Calculated properties

amorphous InGaZnO4, hydroxyl's O at interstitial H (charge +1)
functional: HSE06 ΔSCF on r2SCAN geometries
remark: a learned potential made the glass; without the cell's charged background, about 0.2 eV higher per unit of positive charge; some sites aren't minima in HSE06; some sites include a lasting rearrangement of the glass
mean core-level binding-energy shift ΔEB of O 1s (4 sites bonded to 2 In and 1 Zn, zero at the O average of the defect-free film): 1.36 eV
average O 1s binding energy shift of the 3 O atoms coordinated by 3 In, with respect to the O average in the defect-free film: 1.60 eV
mean core-level binding-energy shift ΔEB of O 1s (8 sites bonded to 1 In and 1 Ga, zero at the O average of the defect-free film): 1.23 eV
mean shift in O 1s core-electron binding energy (ΔCEBE) across the 8 sites whose first coordination shell is 1 In, 1 Ga and 1 Zn, measured from the O average in the defect-free film: 1.61 eV
mean core-level binding-energy shift ΔEB of O 1s (4 sites bonded to 1 In and 1 Zn, zero at the O average of the defect-free film): 1.04 eV
mean core-level binding-energy shift ΔEB of O 1s (11 sites bonded to 1 In and 2 Zn, zero at the O average of the defect-free film): 1.35 eV